Calculated properties

crystal & space group & method & result \\
\hline
F$_{6}$PtSr & P$\bar{3}$1c & r2SCAN meta-GGA & energy above hull 36 meV/atom; cohesive energy 4.19 eV/atom; density 5.25 g/cm³; formation energy with spin-orbit coupling -2.616 eV/atom \\
Al$_{4}$Ba$_{3}$Pt$_{4}$ & Cmcm & r2SCAN meta-GGA & highest mode slope 8.3 cm-1/GPa; highest mode Gruneisen parameter 1.56; least Gruneisen parameter of modes from 50 cm-1 -0.4; bulk modulus 65 GPa \\